r2SCAN predicts that the rubidium sodium scandium fluoride RbNa2ScF6 in R3c has a formation enthalpy of -3.51 eV atom⁻¹.